Computed values

r2SCAN meta-GGA run on CaO (Fm-3m), sheared along [11-2] on (111), cell otherwise free to relax (remark: past the first instability in r2SCAN) finished: length of the most stretched Ca–O bond at 21% shear strain = 2.558 Å, length of the most stretched Ca–O bond at 24.5% shear strain = 2.594 Å, length of the most stretched Ca–O bond at 28% shear strain = 2.632 Å, length of the most stretched Ca–O bond at 31.5% shear strain = 2.673 Å, length of the most stretched Ca–O bond at 35% shear strain = 2.715 Å, length of the most stretched Ca–O bond at 38.5% shear strain = 2.760 Å